1. CoPtSe4 (space group P2/m), -1.5% uniaxial strain along [010]: rVV10 density of states within about 0.2 eV of the Fermi energy 0.402 states/eV per atom, energy relative to the unstrained structure 1.724 meV per atom, uniaxial stress (tension positive) -1.738 GPa
2. PdGeTe (space group #216): AM05 (remark: without LO-TO splitting) highest-frequency Γ mode without LO–TO splitting 135 cm-1
3. Cs₂CdS₂ (space group #72), (010) biaxial strain, ε = -0.8%: r²SCAN energy relative to the unstrained structure 0.588 meV per atom, direction-averaged in-plane stress σip (positive for tension) -0.339 GPa
4. BaCa2P2 (space group P-3m1), +3% uniaxial strain along [11-20]: rev-vdW-DF2 theoretical smallest direct gap 1.484 eV
5. Rb₂AsOF₅ (space group #107), (110) biaxial strain, ε = -0.5%: HSE06 theoretical smallest direct gap 5.468 eV
6. TaNb2SiC4 (space group P3m1): HSE06 density of states within about 0.2 eV of the Fermi energy 0.402 states/eV per atom
7. Lu₂YBiO₆ (space group #146): rev-vdW-DF2 average electron effective mass 1.27 m0
8. TiNbVBi (space group #139): HSE06 (remark: without LO-TO splitting) highest-frequency Γ mode without LO–TO splitting 260 cm-1
9. Ag₃Cl₂At (space group #44): PBEsol (remark: doubtful: it relaxed to a cell whose proportions differ from the given one's by over 8%) average electron effective mass 0.15 m0
10. ordered Cd₀.₂₅Hg₀.₂₅Zn₀.₅Te (space group #8), uniaxially strained by +1% along [100]: TASK theoretical smallest direct gap 1.277 eV
11. Sr₂Au₂AsPO₈ (space group #38): PBEsol ⟨ε∞⟩ 4.079, long-wavelength refractive index n∞ averaged over polarisation directions 2.020
12. LiCo2GaO4 (space group I-42m): r²SCAN (remark: not the ground state; without LO-TO splitting) highest-frequency Γ mode without LO–TO splitting 641 cm-1
13. ordered Ga₀.₅Al₀.₅Sb (space group #156), uniaxially strained by +1% along [0001]: TASK theoretical smallest direct gap 0.887 eV
14. Er₂BiS₂ (space group #139): HSE06 net magnetization 1.40 μB per atom
15. zinc-blende HgTe, uniaxially strained by +3% along [111], zero transverse strain: r²SCAN energy relative to the unstrained structure 6.405 meV per atom, uniaxial stress (tension positive) 1.917 GPa
16. K₂TlVSe₄ (space group #121): PET-OMat-S+D3(BJ) (machine-learned potential) average volume per atom 29.3 Å3/atom